Calculated properties

[DFT (r2SCAN)] Mg8Sn3Ge [Pm-3m]: formation energy = -0.27 eV per atom
[r2SCAN+rVV10] C10H7Br2NO2 [P-1]: formation energy = -0.17 eV per atom
[DFT (r2SCAN)] La4Pa3ZrN8 [R-3m]: formation energy = -1.76 eV per atom
[DFT (r2SCAN)] Ca8LaPd6 [R-3]: formation energy = -0.59 eV per atom
[DFT (r2SCAN)] FrK5F6 [C2/m]: formation energy = -2.87 eV per atom
[r2SCAN+rVV10] CoSc7I12 [R-3]: formation energy = -1.26 eV per atom
[DFT (r2SCAN)] Fe3CoPt12 [P4/mmm]: formation energy = -0.26 eV per atom
[DFT (r2SCAN)] Ho2NiGe6 [Amm2]: formation energy = -0.54 eV per atom
[DFT (r2SCAN)] AgZrF6 [P-1]: formation energy = -2.96 eV per atom
[DFT (r2SCAN)] lutetium oxycarbonate [Fmm2]: formation energy = -2.97 eV per atom
[DFT (r2SCAN)] FrNa2Cu3P2 [R-3m]: formation energy = -0.38 eV per atom
[DFT (r2SCAN)] HfTi3Bi2 [C2/m]: formation energy = -0.14 eV per atom
[DFT (r2SCAN)] Sc4Co3 [R-3m]: formation energy = -0.14 eV per atom
[r2SCAN+U+rVV10] Cs2MoBr2Cl4 [I4/mmm]: formation energy = -1.63 eV per atom
[r2SCAN+rVV10] Pb5Bi2Te2Se6 [P-3m1]: formation energy = -0.56 eV per atom
[r2SCAN+rVV10] NaYSn2Cl8 [P2/m]: formation energy = -1.82 eV per atom